DFT results

free-standing (112) slab of tetragonal (P42/nmc) HfO2 with 8 cation layers, Miller indices refer to a 3.6 × 3.6 × 5.2 Å cell, 1 O per 36 Å² cell on each surface replaced by 2 Cl each; one-shot HSE06 on r2SCAN+rVV10 orbitals and geometries (remark: not checked against measurements; it may have no barrier to the lower form; only metastable); surface energy σ (mean of both faces, relative to the crystal and free HCl and H2O at 0 K) 0.45 J m-2; energy measured from bulk monoclinic (P21/c) and reservoirs of free HCl and H2O at 0 K 282.0 meV per cation; reaction energy ΔE_r of the pristine film with HCl, releasing H2O, per O replaced by 2 Cl (negative if favourable) -2.830 eV; ΔIP vs. bare film (bulk VBM reference, mean of both surfaces) 3.30 eV
substrate-free ZrO2 film with a thickness of 6 cation layers, cut parallel to the (001) plane of the polar Pca21 crystal, c as polar axis, N and F replacing O on the (+) and (−) surfaces respectively, 1 each per 27 Å² cell; one-shot HSE06 on r2SCAN+rVV10 orbitals and geometries (remark: not checked against measurements); surface energy σ (mean of both faces, relative to the crystal and free HF and NH3 and H2O at 0 K) 2.02 J m-2; energy relative to the bulk monoclinic (P21/c) phase and free HF and NH3 and H2O at 0 K 624.3 meV per cation; bulk energy difference ΔE, parent phase minus monoclinic (P21/c) phase 62.4 meV per cation
a free-standing (010) film of 6 cation layers cut from monoclinic (P21/c) Hf0.5Zr0.5O2, Hf and Zr in alternate planes, with 1 × (O replaced by 2 F) on each face per 27 Å² cell; HSE06 on r2SCAN+rVV10 geometries (remark: not checked against measurements); surface energy σ (mean of both faces, relative to the crystal and free HF and H2O at 0 K) 0.19 J m-2; energy measured from bulk monoclinic (P21/c) and reservoirs of free HF and H2O at 0 K 52.2 meV per cation; reaction energy ΔE_r of the pristine film with HF, releasing H2O, per O replaced by 2 F (negative if favourable) -1.933 eV; absolute vacuum-level difference between the two surfaces 0.29 eV; ΔIP vs. bare film (bulk VBM reference, mean of both surfaces) 0.00 eV